[SevenNet-l3i5 (machine-learned potential)] BaZrO3 [I4/mcm], O-site Br (BrO) (6-fold site), 1 in 24: energy of substitution = 4.5 eV
[DFT-r2SCAN] Ag3PS4 [Pmn21], Bi substituting for S (site 2 of 3), 1 in 16: energy of substitution = 2.2 eV
[r2SCAN+D3(BJ)] Zn3S2Se [P-4m2], Te substituting for Se, 1 in 8 (remark: doubtful: it includes the strain energy of another functional's geometry): energy of substitution = 0.9 eV
[DFT-HSE06] SnGe3 [I-42d], Sn-site In (InSn), 1 in 8: energy of substitution = 0.5 eV
[SOGGA] CaWO4 [I41/a], W-site Mg (MgW), 1 in 8 (remark: doubtful: it includes the strain energy of another functional's geometry): energy of substitution = 9.5 eV
[PET-OMAD-S (machine-learned potential)] A15 W3Si, Si-site Zn (ZnSi), 1 in 8: energy of substitution = 1.2 eV
[DFT-PBEsol] MoO3 [Pnna], N substituting for O (next to 2 Mo), 1 in 24: energy of substitution = 4.7 eV
[DFT-PBEsol] Ta4FeP [P4/mcc], Ta-site W (WTa), 1 in 16: energy of substitution = 0.4 eV
[rVV10] WMoS3Se [P-3m1], Se-site As (AsSe), 1 in 6: energy of substitution = 1.3 eV
[SCAN+rVV10] YAgIn5 [P4/mmm], Cd substituting for In (12-fold site), 1 in 20 (remark: doubtful: it includes the strain energy of another functional's geometry): energy of substitution = 0.0 eV
[DFT-PBEsol] K3TeH [Pm-3m], S substituting for Te, 1 in 8: energy of substitution = 0.3 eV
[DFT-HSE06] TiNi4Al5 [P4/mmm], Ni-site Ag (AgNi) (site 2 of 2), 1 in 16 (remark: doubtful: it includes the strain energy of another functional's geometry): energy of substitution = 1.8 eV